Calculated properties

| compound | symmetry | case | method | remark | result |
|---|---|---|---|---|---|
| Hf3GeO8 | I-42m, no. 121 | Lu replacing Hf (Lu_Hf) (8-fold site), substitution level 1/12 | rVV10 | doubtful: the moment doesn't fit the electron count, so bands are partly filled on this k-mesh | net spin moment of the cell 0.547 μB; largest spin moment on one atom 0.028 μB |
| SnSCNF | Pnma, no. 62 | neutral S vacancy (V_S), vs. pure elements, 40 atoms/cell | hybrid DFT (HSE06) | doubtful: it includes the strain energy of another functional's geometry | formation energy 1.10 eV |
| Ca2CrNbO6 | P21/c | - | DFT (r2SCAN) | not the ground state | volume 11.5 Å³ per atom |
| BaPbHgO2Br2 | Cm, no. 8 | neutral Pb vacancy (V_Pb), vs. pure elements, 28 atoms/cell | AM05 | doubtful: it includes the strain energy of another functional's geometry | formation energy 4.53 eV |
| Ti10Sn7 | P-31m | (10-11) surface, 8.7 Å film | DFT (r2SCAN) | - | density of states within about 0.2 eV of the Fermi level 1.004 states/eV per atom |
| CaSc4Ga5 | P4/mmm, no. 123 | - | DFT (r2SCAN) | - | volume 19.6 Å³ per atom |
| K2Cu2GeS4 | P2/c, no. 13 | Al replacing Ge (Al_Ge), substitution level 1/4 | DFT (r2SCAN) | - | net spin moment of the cell 0.999 μB; largest spin moment on one atom 0.103 μB |
| Ca6SeTe2S3 | C2, no. 5 | - | PET-OMat-S (machine-learned potential) | - | bulk modulus 47 GPa |
| Zr3VIn2C2(11-20) surface | P3m1, no. 156 | 8.1-Å-thick slab | r²SCAN+D3(BJ)-ATM | - | work function 3.24 eV |
| Sc4AsP2Se | P4/mmm | - | DFT (r2SCAN) | - | transverse speed of sound in a polycrystal 4.014 km/s; elastic Debye temperature 491.0 K |
| VCu2(101) surface | I4/mmm, no. 139 | 9.8-Å-thick slab | hybrid DFT (HSE06) | - | calculated band gap 0.00 eV |
| SrPtAl2Si | I4mm, no. 107 | neutral Sr self-interstitial (Sr_i), vs. pure elements, 25 atoms/cell | DFT-LDA | doubtful: it includes the strain energy of another functional's geometry | formation energy 3.93 eV |